Calculated properties

CCHCHC(O)CHC on Ru(10-15) by RPBE//rev-vdW-DF2 (remark: the same calculation in rev-vdW-DF2 missed its lab check) -> formation energy (against CH4(g), H2O(g) and H2(g)) 8.12 eV
CHCHCCHCH on Cu(111) by r²SCAN+rVV10//rev-vdW-DF2 (remark: the same calculation in rev-vdW-DF2 missed its lab check) -> formation energy (against CH4(g) and H2(g)) 7.39 eV
F_O in amorphous In-Zn oxide (In:Zn = 1:5), at an O site originally bonded to Zn at 1.94 Å, Zn at 1.94 Å, Zn at 2.03 Å, Zn at 2.14 Å, Fermi level at the conduction band minimum, against ½F2 and ½O2 by HISS (remark: a learned potential made the glass; not checked against measurements; one site in one model) -> formation energy (charge +1) -1.34 eV, formation energy (charge -1) -0.47 eV
SiClI adsorbed on Si-terminated TaSi2(10-12) by rev-vdW-DF2 (remark: this method missed its lab check; some starts fell apart, so it may be short-lived) -> formation energy (against HCl(g), SiH4(g), HI(g) and H2(g)) -2.28 eV
NH2(ads) on the mixed Ni–Si termination of NiSi(010) (unit cell edges b < a < c) by optB88-vdW//rev-vdW-DF2 (remark: the same calculation in rev-vdW-DF2 missed its lab check) -> formation energy (against NH3(g) and H2(g)) -0.99 eV
interstitial H2O (molecular or as 2 OH) in a-In-Ga-Zn-O with In:Ga:Zn = 1:2:1, at a site beside a void where it rests at charge 0 as two hydroxyls, with O bonded to Ga at 1.88 Å, Ga at 1.90 Å, and O bonded to Ga at 1.98 Å, Ga at 2.00 Å, Fermi level at the conduction band minimum, against water vapour by HISS (remark: a learned potential made the glass; not checked against measurements, and a related check on crystals missed; without dispersion; one site in one model) -> formation energy (charge 0) -1.21 eV
NCH2CH2N adsorbate on the Al/Ni-terminated NiAl(110) facet by RPBE//rev-vdW-DF2 (remark: the same calculation in rev-vdW-DF2 missed its lab check) -> formation energy (against NH3(g), CH4(g) and H2(g)) 3.44 eV
RhH(CO)2 adsorbate on the Al/Rh-terminated RhAl(110) facet by rev-vdW-DF2 (remark: this method missed its lab check) -> formation energy (against Rh(s), CH4(g), H2O(g) and H2(g)) 2.18 eV
CH3NC(CH3)NCH on Ni(111) by optB88-vdW//rev-vdW-DF2 (remark: the same calculation in rev-vdW-DF2 missed its lab check) -> formation energy (against CH4(g), NH3(g) and H2(g)) 3.93 eV
interstitial H near the interface of SiO2 on Si(001) (model 2), 7.3 Å into the Si from interface 1, bonded to 2 Si at charge +1, bonded to 1 Si at charge -1, Fermi level at the VBM of Si, against H2 molecules by r²SCAN (remark: one site in one model; not checked against measurements) -> formation energy (charge +1) 1.05 eV, formation energy (charge 0) 1.69 eV
oxygen vacancy (V_O) close to the interface between amorphous HfO2 and amorphous InGaZnO4, 6.4 Å into the amorphous InGaZnO4 from interface 1, at a site bonded to 1 Ga + 2 In + 1 Zn, Fermi level at the VBM of amorphous InGaZnO4, against O2 molecules by HSE (remark: one site in one model; the defect moves or rebonds away from this site; not converged with the cell's size; a lower structure may be missing; not checked against measurements) -> formation energy (charge +2) -2.37 eV
Hf(HN(CH3)2)(N(CH3)2)N adsorbed on Hf/N-terminated HfN(100) by optB88-vdW//rev-vdW-DF2 (remark: the same calculation in rev-vdW-DF2 missed its lab check; the program warned about an electronic state) -> formation energy (against Hf(s), CH4(g), NH3(g) and H2(g)) 0.35 eV
OH* on Br-precovered Mo(110), 6.2 Br nm⁻², 1.12 nm² cell by r²SCAN+rVV10//rev-vdW-DF2 (remark: the same calculation in rev-vdW-DF2 missed its lab check on clean surfaces) -> formation energy (against H2O(g) and H2(g)) -1.30 eV, change in adsorption energy from the clean surface (positive if weaker) 0.26 eV
single O vacancy near where Al2O3 meets the As-terminated (001) face of In0.5Ga0.5As, 5.2 Å into the amorphous Al2O3 from interface 1, the upper As-terminated (001) face of In0.5Ga0.5As against Al2O3, at a site bonded to 3 Al, Fermi level at the VBM of In0.5Ga0.5As, against O2 molecules by r²SCAN (remark: one site in one model; not checked against measurements) -> formation energy (charge 0) 6.73 eV
cyclo[C(CH2CH3)(SiI2)CHCHCHCH] adsorbate on CsCl-type RuSi(110), Ru/Si-terminated by optB88-vdW//rev-vdW-DF2 (remark: the same calculation in rev-vdW-DF2 missed its lab check) -> formation energy (against CH4(g), SiH4(g), HI(g) and H2(g)) 3.05 eV
CCCCC adsorbed on Si-terminated tetragonal MoSi2(112) by rev-vdW-DF2 (remark: this method missed its lab check; the surface itself rearranges) -> formation energy (against CH4(g) and H2(g)) 8.41 eV
absorbed moisture (a single H2O, molecular or as two -OH groups) in InGaZnO4 quenched to the amorphous state at 270 K/ps, mean over sites beside voids, Fermi level at the conduction band minimum, against water vapour by DD-PBE0 (remark: a learned potential made the glass; not checked against measurements, and a related check on crystals missed; without dispersion) -> formation energy (charge 0, as two hydroxyls) -1.41 eV, formation energy (charge 0, as a whole molecule) -0.70 eV
CH2C(CH2)NH adsorbed on the Si-terminated NiSi2(111) surface by RPBE//rev-vdW-DF2 (remark: the same calculation in rev-vdW-DF2 missed its lab check) -> formation energy (against CH4(g), NH3(g) and H2(g)) 3.39 eV
O_i in a-In-Ga-Zn-O (In:Ga:Zn = 1:3:2), at a site where it rests at charge 0 as a peroxide ion, with O bonded to Zn at 1.98 Å, Zn at 2.07 Å, and O bonded to Ga at 1.85 Å, Ga at 2.13 Å, Fermi level at the conduction band minimum, against ½O2 by r²SCAN (remark: a learned potential made the glass; not checked against measurements, and a related check on crystals missed; a single hole may be bound too weakly; one site in one model; includes a lasting rearrangement of the glass) -> formation energy (charge -1) -0.20 eV
O_i in a-In-Ga-Zn-O (In:Ga:Zn = 2:1:1), at a site where it rests at charge 0 as a peroxide ion, with O bonded to In at 2.12 Å, In at 2.22 Å, and O bonded to Zn at 2.01 Å, In at 2.16 Å, Fermi level at the conduction band minimum, against ½O2 by HISS (remark: a learned potential made the glass; not checked against measurements, and a related check on crystals missed; one site in one model) -> formation energy (charge 0) 0.46 eV, formation energy (charge -2) -1.25 eV
CH2NH2(ads) on β-Mo2N(001) (Mo/N-term.) by optB88-vdW//rev-vdW-DF2 (remark: the same calculation in rev-vdW-DF2 missed its lab check; the program warned about an electronic state) -> formation energy (against CH4(g), NH3(g) and H2(g)) -0.09 eV
Rh(CH3C(O)CHC(CH2)O)(CO)2 adsorbed on the Rh(111) surface by rev-vdW-DF2 (remark: this method missed its lab check) -> formation energy (against Rh(s), CH4(g), H2O(g) and H2(g)) 6.54 eV
N on O's site in amorphous In-Ga-Zn oxide (In:Ga:Zn = 3:1:1), at an O site originally bonded to Ga at 1.85 Å, Ga at 1.95 Å, In at 2.16 Å, Fermi level at the conduction band minimum, against ½N2 and ½O2 by HISS (remark: a learned potential made the glass; not checked against measurements, and a related check on crystals missed; one site in one model) -> formation energy (charge +1) 4.85 eV, formation energy (charge -1) 4.38 eV
MoC (molybdenum monocarbide) (P-6m2, No. 187), point defect V_{Mo}^0, rich limits set by the pure elements or spontaneous vacancies, ignoring other compounds by r²SCAN (remark: not checked against measurements) -> formation energy (Mo-rich) 5.99 eV, formation energy (C-rich) 5.56 eV